First-principles data

r2SCAN+rVV10 run on α-cristobalite SiO2(101) with 4.9 single silanols per nm², band of the torsion of OH2 bonded to La (mixed with the torsion of OH bonded to Si; one mode per cell) at the reacting site before the step La-O-H* + HfCl4 → La-O-HfCl3* + HCl (earlier: LaCp3 binds at O-H and loses Cp as CpH, then H2O replaces the grafted group's Cp with OH, releasing CpH (twice)), 1.6 nm² cell (remark: not checked against measurements; other bonds also changed, which the equation doesn't show; less sure, as it couples to atoms that were held) finished: IR intensity per cell with the field normal to the surface = 3.0 km/mol